Calculated properties

We ran r2SCAN+D3(BJ) on monoclinic ScPdIn$_2$ (C2/m) and found that its calculated band-gap energy is 0.00 eV. When a Mo dopant on a Nb site (site 2 of 2) in triclinic BiNbO$_4$ (P$\bar{1}$) (1 in 4) is calculated with DFT (r2SCAN), the substitutional energy is 3.48 eV. When monoclinic Ag$_2$InGaGeO$_6$ (C2) is calculated with DFT-PBEsol (remark: doubtful), the static dielectric constant κ is 8.8. When a (101) film of CuInSn (about 11 Å thick ({111} on the underlying cubic axes), with Bi for the outermost In) is calculated with DFT (LDA) (remark: doubtful), the average DOS within approximately ±0.2 eV of the Fermi level is 0.450 states/eV per atom. We ran r2SCAN+rVV10 on a Si dopant on a P site in monoclinic NiPSe$_3$ (C2/m) (1 in 6) (remark: not the ground state) and found that its net spin magnetisation per cell is 11 μ_B and its maximum site-projected spin moment is 1.302 μ_B. We ran SevenNet-l3i5 (machine-learned potential) on a neutral Kr interstitial defect in trigonal SrRuIrO$_6$ (P312) (27-atom cell, from the pure elements) and found that its defect formation enthalpy ΔH$_f$ is 5.24 eV. We ran r2SCAN+rVV10 on a neutral Al-on-Sc antisite in ScAlCl6 (R3) (32-atom cell, from the pure elements) (remark: doubtful: it includes the strain energy of another functional's geometry) and found that its defect formation enthalpy ΔH$_f$ is 2.60 eV. We ran DFT-PBEsol on a (001)-oriented monoclinic Pd$_5$AuIn$_6$ surface (P2/m) (14.0 Å film) and found that its average DOS within approximately ±0.2 eV of the Fermi level is 0.365 states/eV per atom.